Calculated properties

crystal & case & functional & remark & result \\
\hline
melt-quenched amorphous InGaZnO$_4$ (quench rate 270 K/ps) & In atom (bonded to 5 O; to 6 O without the defect; 2.64 Å from the defect) at interstitial H (charge -1; as H on metal; nearest metals Ga at 1.5 Å, Zn at 2.5 Å, In at 2.6 Å, Zn at 2.9 Å and In at 3.3 Å) & LAK on r²SCAN geometries & such values missed their lab check, which had only other elements; a learned potential made the glass; usually not the lowest form at this charge & ¹¹⁵In quadrupolar coupling constant C_Q 269 MHz \\
amorphous In-Ga-Zn oxide (In:Ga:Zn = 1:1:4) & In atom (bonded to 5 O; 3.25 Å from the defect) at interstitial H (charge +1; as a hydroxyl; nearest metals Zn at 2.3 Å, Ga at 2.4 Å, Ga at 2.7 Å, Zn at 2.8 Å and Zn at 3.2 Å) & DFT (r2SCAN) & such values missed their lab check, which had only other elements; a learned potential made the glass; includes a lasting rearrangement of the glass & ¹¹⁵In quadrupolar coupling constant C_Q 287 MHz; quadrupolar asymmetry parameter η$_Q$ 0.69 \\
amorphous indium-gallium oxide (1:1 In:Ga) & In atom (bonded to 4 O; 3.20 Å from the defect) at an O vacancy holding one H (charge +1; as H on metal; the missing O was bonded to 3 In and 1 Ga; nearest metals Ga at 1.9 Å, In at 2.2 Å, In at 2.5 Å, In at 2.8 Å and In at 3.2 Å) & HSE06 on r²SCAN geometries & such values missed their lab check, which had only other elements; a learned potential made the glass & ¹¹⁵In quadrupolar coupling constant C_Q 286 MHz \\
amorphous oxide with a metal composition of In:Ga:Zn = 1:1:2 & In atom (bonded to 6 O at 2.11 to 2.36 Å), quenched sample no. 1, free of defects & DFT (r2SCAN) & such values missed their lab check, which had only other elements; a learned potential made the glass & ¹¹⁵In quadrupolar coupling constant C_Q -183 MHz; quadrupolar asymmetry parameter η$_Q$ 0.51 \\
amorphous indium-zinc oxide (1:1 In:Zn) & In atom (bonded to 5 O; 2.73 Å from the defect) at interstitial H (charge -1; as a hydroxyl; nearest metals In at 2.6 Å, In at 2.6 Å, Zn at 2.7 Å, In at 2.7 Å and Zn at 2.7 Å) & HSE06 on r²SCAN geometries & such values missed their lab check, which had only other elements; a learned potential made the glass; the structure isn't a minimum in HSE06; it may ionize in a larger cell; metals trap two of the electrons, and in HSE06 such forms are almost never as stable as charge +1; includes a lasting rearrangement of the glass & ¹¹⁵In quadrupolar coupling constant C_Q 392 MHz \\
amorphous oxide with a metal composition of In:Ga:Zn = 3:1:1 & In atom (bonded to 6 O; 3.72 Å from the defect) at an O vacancy holding one H (charge +1; as H on metal; the missing O was bonded to 3 In; nearest metals In at 2.1 Å, In at 2.1 Å, In at 2.1 Å, Ga at 3.5 Å and In at 3.8 Å) & HSE06 on r²SCAN geometries & such values missed their lab check, which had only other elements; a learned potential made the glass & ¹¹⁵In quadrupolar coupling constant C_Q 226 MHz \\
amorphous oxide with a metal composition of In:Ga:Zn = 2:1:1 & In atom (bonded to 5 O; to 4 O without the defect; 2.91 Å from the defect) at an O vacancy holding two H (charge +2; as one H on metal and a hydroxyl; the missing O was bonded to 3 In and 1 Zn; nearest metals Zn at 1.8 Å, In at 2.1 Å, In at 2.4 Å, In at 2.4 Å and Ga at 3.8 Å) & DFT (r2SCAN) & such values missed their lab check, which had only other elements; a learned potential made the glass & ¹¹⁵In quadrupolar coupling constant C_Q 299 MHz; quadrupolar asymmetry parameter η$_Q$ 0.63 \\
amorphous In-Ga-Zn oxide (In:Ga:Zn = 2:2:1) & In atom (bonded to 5 O at 2.02 to 2.20 Å), defect-free, quenched sample 6 & r²SCAN with semicore states & such values missed their lab check, which had only other elements; a learned potential made the glass & ¹¹⁵In quadrupolar coupling constant C_Q 144 MHz \\
amorphous oxide with a metal composition of In:Ga:Zn = 1:3:2 & In atom (bonded to 6 O; 2.98 Å from the defect) at an O vacancy holding two H (charge +2; as one H on metal and a hydroxyl; the missing O was bonded to 2 Ga and 1 Zn; nearest metals Ga at 1.9 Å, Ga at 2.0 Å, Zn at 2.9 Å, Ga at 3.3 Å and Ga at 3.3 Å) & LAK on r²SCAN geometries & such values missed their lab check, which had only other elements; a learned potential made the glass & ¹¹⁵In quadrupolar coupling constant C_Q 301 MHz \\
amorphous indium-gallium oxide (1:2 In:Ga) & In atom (bonded to 5 O; 2.71 Å from the defect) at an O vacancy (charge +2; the missing O was bonded to 1 In and 2 Ga; nearest metals Ga at 1.8 Å, Ga at 2.2 Å, In at 2.7 Å, Ga at 3.5 Å and Ga at 3.5 Å) & LAK on r²SCAN geometries & such values missed their lab check, which had only other elements; a learned potential made the glass; includes a lasting rearrangement of the glass & ¹¹⁵In quadrupolar coupling constant C_Q 343 MHz \\
amorphous In-Ga-Zn oxide (In:Ga:Zn = 10:1:1) & In atom (bonded to 6 O at 2.08 to 2.37 Å), defect-free, quenched sample 1 & DFT (r2SCAN) & such values missed their lab check, which had only other elements; a learned potential made the glass & ¹¹⁵In quadrupolar coupling constant C_Q -194 MHz; quadrupolar asymmetry parameter η$_Q$ 0.69 \\
amorphous oxide with a metal composition of In:Ga:Zn = 3:1:2 & In atom (bonded to 6 O; to 5 O without the defect; 3.40 Å from the defect) at an O vacancy (charge +2; the missing O was bonded to 2 In and 1 Zn; nearest metals Zn at 2.0 Å, In at 2.3 Å, In at 2.6 Å, Ga at 3.2 Å and Zn at 3.3 Å) & DFT (r2SCAN) & such values missed their lab check, which had only other elements; a learned potential made the glass & ¹¹⁵In quadrupolar coupling constant C_Q 91 MHz; quadrupolar asymmetry parameter η$_Q$ 0.38 \\